r2SCAN meta-GGA predicts that Ti3SiCN (P-3m1) has a states at the Fermi level of 0.26 per eV per atom.
r2SCAN meta-GGA predicts that MoMn2 (Fd-3m) has a states at the Fermi level of 0.66 per eV per atom.
r2SCAN+rVV10 predicts that FeTa2Se5 (Cmcm) has a states at the Fermi level of 0.087 per eV per atom.
r2SCAN meta-GGA predicts that Fe2NiB (Pnma) has a states at the Fermi level of 0.50 per eV per atom.
r2SCAN meta-GGA predicts that Cr2PdPt9 (P4/mmm) has a states at the Fermi level of 1.30 per eV per atom.
r2SCAN meta-GGA gives Na2Ag3Zn (R-3m) a states at the Fermi level of 0.27 per eV per atom.
r2SCAN meta-GGA gives Ti2RhAu6 (C2/m) a states at the Fermi level of 0.47 per eV per atom.
r2SCAN meta-GGA predicts that IrCuSn4 (I4/mcm) has a states at the Fermi level of 0.20 per eV per atom.
r2SCAN meta-GGA predicts that Pd5In2Al (Pbam) has a states at the Fermi level of 0.35 per eV per atom.
r2SCAN meta-GGA gives Ca2RhIr2 (Immm) a states at the Fermi level of 0.40 per eV per atom.
r2SCAN meta-GGA gives Ag9Au2Zn (P4/mmm) a states at the Fermi level of 0.26 per eV per atom.
r2SCAN meta-GGA gives Ni2PtGe4 (R-3m) a states at the Fermi level of 0.31 per eV per atom.
r2SCAN meta-GGA gives Mn2Pd9Sb (P4/mmm) a states at the Fermi level of 0.64 per eV per atom.
r2SCAN meta-GGA predicts that FeCoIr2 (P4/mmm) has a states at the Fermi level of 0.61 per eV per atom.
r2SCAN meta-GGA gives NbMoC (Fdd2) a states at the Fermi level of 0.46 per eV per atom.
r2SCAN meta-GGA gives MgPt2Zn3 (P6/mmm) a states at the Fermi level of 0.33 per eV per atom.
r2SCAN+rVV10 predicts that CaBi2Cu2O4Te2 (I4/mmm) has a states at the Fermi level of 0.29 per eV per atom.
r2SCAN meta-GGA gives CrAlB4 (Immm) a states at the Fermi level of 0.14 per eV per atom.
r2SCAN meta-GGA predicts that CaPdSn (Pnma) has a states at the Fermi level of 0.37 per eV per atom.
r2SCAN meta-GGA gives LiGe (I41/amd) a states at the Fermi level of 0.20 per eV per atom.
r2SCAN meta-GGA predicts that PtAg4 (C2/m) has a states at the Fermi level of 0.31 per eV per atom.
r2SCAN+rVV10 predicts that La2SnAs4 (P-4m2) has a states at the Fermi level of 0.25 per eV per atom.
r2SCAN meta-GGA predicts that Y3Co7Al2 (R-3m) has a states at the Fermi level of 0.62 per eV per atom.
r2SCAN meta-GGA predicts that Zr3CdH (Pm-3m) has a states at the Fermi level of 0.40 per eV per atom.